Calculated properties

At the optB86b-vdW on r2SCAN geometries level, Mg diffusing by the vacancy mechanism in cubic platinum dialuminide in Fm-3m, #225 (substitutional on the Al site, paired with an Al vacancy, chemical potentials limited by the elemental phases or spontaneous vacancy formation, competing compounds neglected) (remark: the same calculation in r2SCAN missed its lab check; diffusion in real samples may be far faster) shows a Pt-rich activation energy for diffusion via equilibrium vacancies of 1.83 eV and an Al-rich activation energy for diffusion via equilibrium vacancies of 3.16 eV.
At the PBEsol on r2SCAN geometries level, In diffusing by the vacancy mechanism in tetragonal niobium trialuminide in I4/mmm, #139 (substitutional on the Al site, paired with an Al vacancy, chemical potentials limited by the elemental phases or spontaneous vacancy formation, competing compounds neglected) (remark: the same calculation in r2SCAN missed its lab check; diffusion in real samples may be far faster) shows a Nb-rich activation energy for diffusion via equilibrium vacancies of 2.44 eV and an Al-rich activation energy for diffusion via equilibrium vacancies of 3.01 eV.
According to PBEsol on r2SCAN geometries, Be diffusing by the vacancy mechanism in cubic titanium carbide in Fm-3m, #225 (substitutional on the C site, paired with a C vacancy, chemical potentials limited by the elemental phases or spontaneous vacancy formation, competing compounds neglected) (remark: the same calculation in r2SCAN missed its lab check; diffusion in real samples may be far faster) has a Ti-rich activation energy for diffusion via equilibrium vacancies of 2.01 eV and a C-rich activation energy for diffusion via equilibrium vacancies of 2.68 eV.
According to optB86b-vdW on r2SCAN geometries, Si diffusing by the vacancy mechanism in cubic tungsten in Pm-3n, #223 (occupying the W lattice site, associated with a missing W atom) (remark: the same calculation in r2SCAN missed its lab check on differences between solutes) has an activation energy for diffusion including vacancy formation, thermal equilibrium vacancies of 5.85 eV and an extrinsic diffusion activation energy (fixed vacancy concentration) of 2.24 eV.
According to RPBE on r2SCAN geometries, Sb diffusing by the vacancy mechanism in cubic rhodium metal in Fm-3m, #225 (occupying the Rh lattice site, associated with a missing Rh atom) (remark: the same calculation in r2SCAN missed its lab check on differences between solutes) has an activation energy for diffusion including vacancy formation, thermal equilibrium vacancies of 3.11 eV and an extrinsic diffusion activation energy (fixed vacancy concentration) of 1.36 eV.
According to optB86b-vdW on r2SCAN geometries, Mn migration by the vacancy mechanism in MoC in P-6m2 (on C's site, paired with a vacancy of C, rich limits set by the pure elements or spontaneous vacancies, ignoring other compounds) (remark: the same calculation in r2SCAN missed its lab check; diffusion in real samples may be far faster) has a Mo-rich activation energy for diffusion via equilibrium vacancies of 3.81 eV and a C-rich activation energy for diffusion via equilibrium vacancies of 4.26 eV.
According to optB86b-vdW on r2SCAN geometries, Pt diffusing by the vacancy mechanism in cubic zirconium carbide in Fm-3m, #225 (substitutional on the Zr site, paired with a Zr vacancy, chemical potentials limited by the elemental phases or spontaneous vacancy formation, competing compounds neglected) (remark: the same calculation in r2SCAN missed its lab check; a lower path may be missing; diffusion in real samples may be far faster) has a Zr-rich activation energy for diffusion via equilibrium vacancies of 10.60 eV and a C-rich activation energy for diffusion via equilibrium vacancies of 9.42 eV.
According to PBEsol on r2SCAN geometries, Pt diffusing by the vacancy mechanism in hexagonal vanadium nitride in P-6m2, #187 (substitutional on the V site, paired with a V vacancy, chemical potentials limited by the elemental phases or spontaneous vacancy formation, competing compounds neglected) (remark: the same calculation in r2SCAN missed its lab check; a structure wasn't relaxed in its final electronic state; diffusion in real samples may be far faster) has a V-rich activation energy for diffusion via equilibrium vacancies of 7.03 eV and a N-rich activation energy for diffusion via equilibrium vacancies of 4.28 eV.
According to r2SCAN meta-GGA, Co diffusing by the vacancy mechanism in tetragonal copper dialuminide in I4/mcm, #140 (from Co_Al plus V_Al, ground-state pair has Co moved to the Cu sublattice, rich-limit chemical potentials from the elements or vanishing vacancy formation energy, competing compounds neglected) (remark: this method missed its lab check; diffusion in real samples may be far faster) has a Cu-rich activation energy for diffusion via equilibrium vacancies of 1.81 eV and an Al-rich activation energy for diffusion via equilibrium vacancies of 2.05 eV.
According to r2SCAN meta-GGA, Ga diffusing by the vacancy mechanism in orthorhombic zirconium disilicide in Cmcm, #63 (replacing Si, paired with a vacancy on the Si sublattice, axis lengths c < a < b, element-rich limits from the pure elements or spontaneous vacancy formation, ignoring other compounds) (remark: this method missed its lab check; diffusion in real samples may be far faster) has a Zr-rich activation energy for diffusion via equilibrium vacancies of 1.42 eV and a Si-rich activation energy for diffusion via equilibrium vacancies of 2.22 eV.
At the PBEsol on r2SCAN geometries level, Y diffusing by the vacancy mechanism in hexagonal niobium disilicide in P6_222, #180 (substitutional on the Nb site, paired with a Nb vacancy, chemical potentials limited by the elemental phases or spontaneous vacancy formation, competing compounds neglected) (remark: the same calculation in r2SCAN missed its lab check; an upper bound; diffusion in real samples may be far faster) shows a Nb-rich activation energy for diffusion via equilibrium vacancies of 8.40 eV and a Si-rich activation energy for diffusion via equilibrium vacancies of 6.43 eV.
At the r2SCAN meta-GGA level, K diffusing by the vacancy mechanism in hexagonal titanium in P6_3/mmc, #194 (occupying the Ti lattice site, associated with a missing Ti atom) (remark: this method missed its lab check on differences between solutes; a structure wasn't relaxed in its final electronic state) shows an activation energy for diffusion including vacancy formation, thermal equilibrium vacancies of 2.42 eV and an extrinsic diffusion activation energy (fixed vacancy concentration) of 0.08 eV.